gas-phase reactant complex of CrO2Cl2 + HN(CH3)2 -> CrO2(N(CH3)2)Cl + HCl (protolysis), singlet by ωB97X-D3(BJ) → Cr–Cl distance (bond broken in the reaction) 2.25 Å, MBO(Cr–Cl) for the bond broken during the reaction 0.91, H–N distance (bond broken in the reaction) 1.02 Å, MBO(H–N) for the bond broken during the reaction 0.93, Cr–N separation for the bond created by the reaction 2.15 Å, MBO of the Cr–N bond that forms in the reaction 0.57